Calculations on Ba₃H₂O₁₀Sn₃ [No. 6] with r²SCAN+rVV10 yield a density of 6.41 g/cm³, an energy above competing phases of 72 meV/atom and a cohesive energy of 5.04 eV/atom.

With r2SCAN meta-GGA, we obtain for Y3Ni2RhGa3 [P-62m] (no spin) a density of 7.08 g/cm³, a cohesive energy of 4.66 eV/atom and a states at Fermi level of 0.817 per eV per atom.

With r2SCAN meta-GGA, we obtain for LuSeF [P4/nmm] a density of 8.95 g/cm³ and an energy above competing phases of 72 meV/atom.

With r²SCAN+rVV10, we obtain for the lanthanum platinum iodide La₂PtI₂ [No. 166] a density of 6.86 g/cm³, a cohesive energy of 4.99 eV/atom and a states at Fermi level of 0.219 per eV per atom.

Calculations on the yttrium platinum silicide Y₃Pt₄Si₄ [No. 71] with r2SCAN meta-GGA yield a density of 9.91 g/cm³, an energy above competing phases of 66 meV/atom, a cohesive energy of 6.06 eV/atom and a states at Fermi level of 0.31 per eV per atom.

With r2SCAN meta-GGA, we obtain for rutile F₂Mn a density of 3.96 g/cm³, an energy above competing phases of -248 meV/atom and a cohesive energy of 4.55 eV/atom. Experimentally, F2Mn (P42/mnm) has a density of 3.98 g/cm³ (given as specific gravity) and a cohesive energy of 294.8 kcal/mol.

Calculations on CuAu-ordered CuGaS₂ with r2SCAN meta-GGA yield a density of 4.42 g/cm³, an energy above competing phases of 10 meV/atom and a cohesive energy of 3.86 eV/atom. In the lab, CuGaS2 (gallite, I-42d) shows a density of 4.35 g/cm³ (calculated from X-ray cell).

Calculations on the cesium tin fluoride Cs₃SnF₅ [No. 108] with r2SCAN meta-GGA yield a density of 4.51 g/cm³, an energy above competing phases of 30 meV/atom and a cohesive energy of 3.83 eV/atom.

Calculations on the thorium manganese germanide ThMnGe₂ [No. 63] with r2SCAN meta-GGA yield a density of 8.81 g/cm³, an energy above competing phases of 70 meV/atom, a cohesive energy of 4.79 eV/atom and a states at Fermi level of 0.53 per eV per atom.

Calculations on CSSc₂ [No. 194] with r2SCAN meta-GGA yield a density of 3.62 g/cm³, an energy above competing phases of 6 meV/atom and a cohesive energy of 6.20 eV/atom.

With r²SCAN+U, we obtain for the calcium cobalt osmium oxide Ca₂CoOsO₆ [No. 14] a density of 6.16 g/cm³, an energy above competing phases of -14 meV/atom and a states at Fermi level of 0.23 per eV per atom.

Calculations on the lithium beryllium aluminum fluoride LiBeAlF₆ [No. 149] with r2SCAN meta-GGA yield a density of 3.46 g/cm³, an energy above competing phases of 170 meV/atom and a cohesive energy of 5.01 eV/atom.